We ran LDA on Rb2TeO4 in I4/mmm and found that its orientationally averaged effective hole mass (harmonic average) is 2.085 m₀.
We ran MEAM (force field) on CoFe14Ni in No. 139 (+1% biaxial strain in the (001) plane) and found that its strain-induced change in total energy is 1.518 meV per atom and its half-trace of the in-plane stress tensor (compression negative) is 2.088 GPa.
When Lu2MoO6 in No. 121 is calculated with r2SCAN, the bulk elastic modulus is 142 GPa.
When Ni2Pt5RuTi2 in No. 123 is calculated with PET-OMat-S (machine-learned potential), the softest optical mode frequency at q = 0 (negative if unstable) is 42.45 cm-1.
When C8H2Cl4O4 in No. 12 (at 3 GPa) is calculated with LDA, the calculated band-gap energy is 3.18 eV.
When Ga2Mn in No. 123 is calculated with MACE-MPA-0 (machine-learned potential), the V/N is 16.5 Å3/atom.
When NbNi2Si4Zr in No. 99 is calculated with r2SCAN, the V/N is 14.4 Å3/atom.
We ran WC on CaCoNi3O8 in No. 166 and found that its average DOS within approximately ±0.4 eV of the Fermi level is 0.562 states/eV per atom, its spin polarisation of the electronic states near the Fermi level is 37.95 % and its largest local spin magnetic moment μ_spin is 0.239 μ_B.
We ran r2SCAN0 on H4MgNa2 in No. 139 and found that its calculated Eg^dir is 6.163 eV.
When Mo2Se10Sn3 in No. 12 is calculated with PET-MAD-S 1.6 (machine-learned potential) (remark: doubtful: it includes the strain energy of another functional's geometry), the E_form is -0.37 eV atom⁻¹.
When HgLi2S2Se2Sn in No. 42 is calculated with PBEsol, the polycrystalline transverse sound velocity is 1.698 km s⁻¹ and the Debye temperature (elastic) is 196.8 K.
When MgIrRuFeC in Pmmm is calculated with PBEsol+SOC (remark: not the ground state), the magnetic moment per atom is 0.51 μB/atom.
When CaCu2In2S5 in No. 1 is calculated with r2SCAN, the V/N is 22.9 Å3/atom.
When Al5AsGaN5 in No. 1 (+2.4% biaxial strain in the (001) plane) is calculated with HSE06 (remark: doubtful), the orientationally averaged effective hole mass (harmonic average) is 0.708 m₀.
We ran LDA on TiTe (titanium monotelluride) in No. 109 (on the lattice of HfTe) and found that its calculated band-gap energy is 0.00 eV.
Experiment gives CdSe (P63mc) a band gap of 1.7 eV (300 K). We ran HSEsol on CdSe in Fm-3m (remark: doubtful) and found that its calculated Eg^dir is 1.907 eV.
We ran MACE-MPA-0 (machine-learned potential) on Hf4MgN5 in No. 87 and found that its E_form is -1.71 eV atom⁻¹.
In experiments on ZnS (phase not stated), the band gap is 3.68 eV (300 K, direct). We ran r2SCAN on ZnS (zinc(II) sulfide) in No. 186 and found that its calculated band-gap energy is 2.73 eV.
When Ag2O2Pd in No. 71 (+2% biaxial strain in the (010) plane) is calculated with LDA, the softest optical mode frequency at q = 0 (negative if unstable) is 27.89 cm-1.
Experiment gives unstrained Co2Ge (hexagonal, P63/mmc) a band gap of 0 eV (metallic, no gap). When Co2Ge in Pnma (-0.8% uniaxial strain along [010]) is calculated with PBEsol+DMFT, the calculated band-gap energy is 0.00 eV.
We ran PBEsol on Ca2Rh in No. 140 and found that its bulk elastic modulus is 48 GPa.
When Mg2CdZnO4 in P3m1 (+2.4% biaxial strain in the (0001) plane, other dimensions held) is calculated with HSE06, the effective mass of electrons is 0.33 m₀.
We ran sX-LDA on CdHgSe4Zn2 in No. 82 and found that its calculated Eg^dir is 1.238 eV.
We ran PET-OMat-S (machine-learned potential) on Al2C2MnMo3 in No. 156 and found that its E_form is -0.20 eV atom⁻¹.
We ran PBEsol on Hg3ZnSe2Te2 in Pmm2 and found that its bulk elastic modulus is 48 GPa.
We ran PBEsol on AgAlS2 (silver aluminum disulfide) in No. 33 and found that its E_form is -0.77 eV atom⁻¹.
We ran PBEsol+U+SOC on HLaO in No. 216 and found that its orientationally averaged effective hole mass (harmonic average) is 1.383 m₀.
We ran r2SCAN+D3(BJ) on PtS6SnTi in No. 146 and found that its calculated band-gap energy is 0.80 eV.
We ran PET-OMAD-S (machine-learned potential) on BaBi2Ti in No. 63 and found that its E_form is -0.45 eV atom⁻¹.
When Br2Cl4STl2 in No. 139 (on the lattice of Tl2SeCl4Br2) is calculated with HSE06, the calculated band-gap energy is 2.61 eV.
When In3Ga2NAs4 in Cm is calculated with PBEsol+D3, the E_form is -0.21 eV atom⁻¹.
When Cr5Ir in No. 123 (-3% biaxial strain in the (100) plane) is calculated with r2SCAN (remark: doubtful), the magnetic moment per atom is 0.51 μB/atom.